Computed values

According to GGA-PBEsol, Zn substituting for Ga in Ca2Cu3Ga2 (C2/m) (1 in 8) has a DOS near EF (about ±0.4 eV) of 0.481 states/eV per atom.
According to optPBE-vdW, neutral vanadium on the tungsten site (next to 5 V and 9 W) in V3W5 (P4/mmm) (32-atom simulation cell) has a DOS near EF (about ±0.4 eV) of 0.682 states/eV per atom.
According to rMS-RPBEl, Sc10Ga3As3 (P-62m) has a DOS near EF (about ±0.4 eV) of 0.667 states/eV per atom.
According to HSE, Al substituting for Ga in Y3GaN (R-3m) (1 in 7) has a DOS near EF (about ±0.4 eV) of 0.331 states/eV per atom.
At the DFT-LDA level, lead replacing aluminum in Cu7Al (Fm-3m) (1 of 4 replaced) shows a DOS near EF (about ±0.4 eV) of 0.286 states/eV per atom.
At the GGA-PBEsol level, V2Mn3Ru3 (R3m) shows a DOS near EF (about ±0.4 eV) of 0.870 states/eV per atom, a spin polarization near the Fermi level of 52.76 % and a max. atomic spin moment ms of 2.988 μ_B.
According to HSE, palladium replacing silicon in Cr3Si-type Mo3Si (25% Pd doping) has a DOS near EF (about ±0.4 eV) of 0.403 states/eV per atom.
At the HSE level, a neutral vacancy on the rhodium sublattice in Rh4Pt (I4/m) (30-atom simulation cell) shows a DOS near EF (about ±0.4 eV) of 0.969 states/eV per atom.
At the v2-sregTM level, thallium replacing aluminum (site 5 of 5) in La2AuAl7 (C222) (1 of 21 replaced) shows a DOS near EF (about ±0.4 eV) of 0.360 states/eV per atom.
At the LDA+U+SOC level, rock-salt CdO shows a DOS near EF (about ±0.4 eV) of 0.272 states/eV per atom.
According to HSE, a neutral vacancy on the hafnium sublattice in HfTaW2Si2 (Fmm2) (36-atom simulation cell) has a DOS near EF (about ±0.4 eV) of 0.508 states/eV per atom.
At the GGA-PBEsol level, a neutral vacancy on the titanium sublattice (next to 8 Mo and 6 Ti) in TiMo (Pmmn) (32-atom simulation cell) shows a DOS near EF (about ±0.4 eV) of 1.120 states/eV per atom.
According to HSE, neutral silicon on the tin site (next to 1 C) in Sn2Si4C3Ge3 (P1) (24-atom simulation cell) has a DOS near EF (about ±0.4 eV) of 0.114 states/eV per atom.
According to r²SCAN, TaS2 (R-3m) has a DOS near EF (about ±0.4 eV) of 0.447 states/eV per atom.
At the HSE level, aluminum replacing gallium in Ti4Ru5Ga (P4/mmm) (1 of 4 replaced) shows a DOS near EF (about ±0.4 eV) of 0.187 states/eV per atom.
According to rev-vdW-DF2, ZrCuGa (Imm2) has a DOS near EF (about ±0.4 eV) of 0.647 states/eV per atom.
According to r²SCAN, carbon replacing nitrogen (next to 3 V and 3 Zr) in Zr2Ti2VN5 (R3m) (1 of 20 replaced) (remark: doubtful) has a DOS near EF (about ±0.4 eV) of 0.370 states/eV per atom.
According to HSE06+D3(BJ), ordered NbS0.5Se1.5 (P-6m2) has a DOS near EF (about ±0.4 eV) of 0.606 states/eV per atom.
At the HSE level, silver replacing zinc (site 1 of 3) in Ca2Zn3Al (Cm) (8.33% Ag doping) shows a DOS near EF (about ±0.4 eV) of 0.393 states/eV per atom.
According to GGA-PBEsol, As substituting for Sb in Ga2SbS4 (I4/m) (1 in 4) (remark: doubtful: the average over energy may be far from the value at the Fermi level itself, and can even change the other way) has a DOS near EF (about ±0.4 eV) of 0.363 states/eV per atom.
At the WC level, Zn substituting for In in AgInSe2 (R-3m) (1 in 7) shows a DOS near EF (about ±0.4 eV) of 0.398 states/eV per atom.
According to AM05, ruthenium replacing iron (8-fold site) in Fe3Al2Si (P-3m1) (1 of 27 replaced) has a DOS near EF (about ±0.4 eV) of 0.907 states/eV per atom, a spin polarization near the Fermi level of -29.16 %, a total magnetic moment per cell of 8.807 μ_B and a max. atomic spin moment ms of 0.448 μ_B.
According to HSE, WB4 (Immm) has a DOS near EF (about ±0.4 eV) of 0.069 states/eV per atom, a Hill-averaged shear modulus GH of 273.5 GPa, a Hill Young's modulus EH of 634.1 GPa, an ω_max(Γ) of the simulation cell of 912.4 cm⁻¹, an isotropic Poisson ratio (VRH) of 0.159 and an isotropic aggregate VP of 8.699 km s⁻¹.
According to r²SCAN, tin replacing titanium in Ti3Ag3S8 (R-3m) (1 of 6 replaced) has a DOS near EF (about ±0.4 eV) of 0.290 states/eV per atom.